Simulation summary

Q: What does r2SCAN+rVV10 give for the 189Os Mössbauer spectrum of Tl2OsI2Br4 (C2/m)?
A: The eQV_zz(Os) is 23.04 mm/s, the zz component of the Os electric-field-gradient tensor in its principal axis system is 32.3 ×10²¹ V/m² and the η of the EFG at Os is 0.10.

Task: estimate the HSE result for vacancy-assisted diffusion of substitutional carbon on nitrogen sites in orthorhombic Si2N2O (q = 0) (remark: Of the many placings with an O atom on a site of N, only 15 close ones were among the starts; Another path has a saddle only 0.10 eV above this one's top, with an r2SCAN gap of just 0.7 eV; Another path has a saddle only 0.19 eV above this one's top, with an r2SCAN gap of just 0.2 eV).
Answer: ΔE_m ([0 0 1] direction) 5.78 eV

Q: What does r²SCAN give for YSi on InAlP2(001)?
A: The interfacial energy is -1.17 J/m².

Task: estimate the r2SCAN + SOC result for Cr3GaC2 (P63/mmc).
Answer: MAE density -0.28 MJ/m³ and magnetocrystalline energy -0.038 meV per magnetic atom

Q: What does r²SCAN give for IrEuSi3 (I4mm)?
A: The absolute value of the nuclear quadrupole coupling constant of iridium is 162 MHz and the Ir NQR frequency ν_NQR (highest line) is 81.0 MHz.

Q: What does r2SCAN+U shifted to the HSE06 gap give for VTi3Li3O8 (C2/m)?
A: The calculated optical absorption onset relative to E_g is 0.12 eV.

Q: What does r²SCAN give for Pt12MgB4 (Im-3)?
A: The zz component of the Pt electric-field-gradient tensor in its principal axis system is -6.49 ×10²¹ V/m², the η of the EFG at Pt is 0.64 and the absolute value of the nuclear quadrupole coupling constant of boron is 0.065 MHz.

Task: estimate the HSE06 + SOC result for conduction-band electrons in tetragonal SnK2Cl6.
Answer: Seebeck coefficient at 900 K and a carrier concentration of 1e+21 cm⁻³ -55 μV K⁻¹

Q: What does r2SCAN + SOC give for GaInZnO4 (R3m)?
A: The Seebeck coefficient along a at zero doping and T = 900 K is -752 μV K⁻¹ and the c-axis Seebeck coefficient α_c (undoped, T = 900 K) is -974 μV K⁻¹.

Q: What does r²SCAN give for the interface between CoZr and SiO2 (remark: a learned potential made the glass)?
A: The unrelaxed work of separation is 1.913 J/m².

Q: What does r²SCAN give for ZnV4C2Sb (P-6m2)?
A: The paramagnetic Curie temperature θ_p is 7.7 K.

Q: What does r2SCAN with HSE06 band edges give for the point defect As_W in NaW2O9As (P212121) (4a position (0.11, 0.11, 0.65), optimal growth conditions for forming this defect) (remark: further charges may be stable)?
A: The midgap formation energy is 1.99 eV.

Q: What does HSE give for F on Se's site in Cu2ZnSnSeS3 (P1)?
A: The trap level E_t − E_v (−/+) is 0.71 eV and the trap depth E_c − E_t (−/+) is 0.45 eV.

Q: What does r²SCAN give for TiZrC (Pmmn)?
A: The DOS at the Fermi level is 0.41 per eV per atom and the Sommerfeld parameter γ from the bare DOS at E_F is 2.88 mJ/(mol K²).

Q: What does r2SCAN on a learned potential's paths give for Sc migration by the vacancy mechanism in ScAlN2 (Pmc21) (charge: 3, path: the easiest that leads in all three directions)?
A: The migration energy for three-dimensional diffusion on the ion's own sublattice alone is 3.62 eV.

Q: What does r2SCAN with HSE06 band edges give for a vanadium-on-zirconium substitution in wadeite (ZrK2Si3O9)?
A: The 300 K emission peak width (FWHM) for capture of a VBM hole by the -1 charge state is 0.78 eV.

Q: What does r2SCAN + SOC give for holes in SnN2S2 (C2/m)?
A: The peak τ-scaled power factor σS²/τ at 300 K is 43 ×10¹⁰ W/(m K² s), the peak τ-scaled power factor σS²/τ at 600 K is 59 ×10¹⁰ W/(m K² s) and the peak τ-scaled power factor σS²/τ at 900 K is 67 ×10¹⁰ W/(m K² s).

Q: What does r²SCAN give for NZP-type NaZr2As3O12 (for T = 300 K)?
A: The κ_ph ∥ c is 1.5 W m⁻¹ K⁻¹.

Q: What does r2SCAN+rVV10 give for NpNCl (R-3m)?
A: The formation energy is -2.02 eV/atom.

Task: estimate the r2SCAN+U result for ZnHgCuF6 (C2/c).
Answer: absolute value of the nuclear quadrupole coupling constant of mercury 210 MHz and Hg NQR frequency ν_NQR (highest line) 105 MHz

Task: estimate the r2SCAN with HSE06 band edges result for La on Ba's site in cubic BaZrO3 (Pm-3m) (in the growth that favours it most) (remark: further charges may be stable).
Answer: defect formation energy at the valence band maximum (q = +1) -3.73 eV

Task: estimate the r2SCAN with HSE06 band edges result for interstitial N in InAlN2 (Pmc21) (remark: further charges may be stable).
Answer: N_unpaired (q = +3) 0.00

Q: What does r²SCAN give for YPtAg2 (I4/mmm)?
A: The zz component of the Pt electric-field-gradient tensor in its principal axis system is -30.8 ×10²¹ V/m² and the η of the EFG at Pt is 0.00.

Task: estimate the r²SCAN result for AgIrSc3 (Cmcm).
Answer: number of electrons outside the atoms per formula unit 0.16